{"formula": "α-zinc pyrovanadate", "xc": "DFT-r2SCAN", "3d-projected electron count per Zn site in the occupied bands": 9.9, "DOS-weighted average of E − E_VBM over occupied Zn 3d states [eV]": -4.25, "3d-projected electron count per V site in the occupied bands": 2.9, "DOS-weighted average of E − E_VBM over occupied V 3d states [eV]": -3.41, "2p-projected electron count per O site in the occupied bands": 4.9, "DOS-weighted average of E − E_VBM over occupied O 2p states [eV]": -2.56}
{"formula": "K₃Ba₂PaO₆", "sg": "C2/m", "xc": "DFT-r2SCAN", "5f-projected electron count per Pa site in the occupied bands": 1.5, "DOS-weighted average of E − E_VBM over occupied Pa 5f states [eV]": -0.95, "2p-projected electron count per O site in the occupied bands": 5.1, "DOS-weighted average of E − E_VBM over occupied O 2p states [eV]": -1.11}
{"formula": "CaPt₂In₇", "sg": "I4/mmm", "xc": "DFT-r2SCAN", "5d-projected electron count per Pt site in the occupied bands": 9.1, "band center ε_5d − E_F of occupied Pt states [eV]": -3.39, "5s-projected electron count per In site in the occupied bands": 1.2, "band center ε_5s − E_F of occupied In states [eV]": -5.31, "5p-projected electron count per In site in the occupied bands": 2.0, "band center ε_5p − E_F of occupied In states [eV]": -3.11}
{"formula": "La₂Ir₂CuSi₃", "sg": "Amm2", "xc": "DFT-r2SCAN", "5d-projected electron count per La site in the occupied bands": 2.3, "band center ε_5d − E_F of occupied La states [eV]": -2.75, "4f-projected electron count per La site in the occupied bands": 0.2, "band center ε_4f − E_F of occupied La states [eV]": -2.14, "5d-projected electron count per Ir site in the occupied bands": 8.0, "band center ε_5d − E_F of occupied Ir states [eV]": -3.60}
{"formula": "Mg₄NiRh₃", "sg": "R-3m", "xc": "DFT-r2SCAN", "3d-projected electron count per Ni site in the occupied bands": 9.1, "band center ε_3d − E_F of occupied Ni states [eV]": -1.20, "4d-projected electron count per Rh site in the occupied bands": 8.9, "band center ε_4d − E_F of occupied Rh states [eV]": -1.84}
{"formula": "Ti₂Co₂Au", "sg": "P4/mbm", "xc": "DFT-r2SCAN", "3d-projected electron count per Ti site in the occupied bands": 3.0, "band center ε_3d − E_F of occupied Ti states [eV]": -2.04, "3d-projected electron count per Co site in the occupied bands": 7.9, "band center ε_3d − E_F of occupied Co states [eV]": -1.86, "5d-projected electron count per Au site in the occupied bands": 9.6, "band center ε_5d − E_F of occupied Au states [eV]": -5.21}
{"formula": "La₂GdMg₃Pt₂Au", "sg": "Amm2", "xc": "DFT-r2SCAN", "4f-projected electron count per Gd site in the occupied bands": 7.1, "band center ε_4f − E_F of occupied Gd states [eV]": -5.61, "5d-projected electron count per Pt site in the occupied bands": 9.0, "band center ε_5d − E_F of occupied Pt states [eV]": -3.44, "5d-projected electron count per Au site in the occupied bands": 9.7, "band center ε_5d − E_F of occupied Au states [eV]": -5.21}
{"formula": "Rb₃H₃As₂O₈", "sg": "P1", "xc": "DFT-r2SCAN", "4p-projected electron count per Rb site in the occupied bands": 6.0, "DOS-weighted average of E − E_VBM over occupied Rb 4p states [eV]": -8.38, "1s-projected electron count per H site in the occupied bands": 0.4, "DOS-weighted average of E − E_VBM over occupied H 1s states [eV]": -6.50, "4s-projected electron count per As site in the occupied bands": 0.5, "DOS-weighted average of E − E_VBM over occupied As 4s states [eV]": -8.06}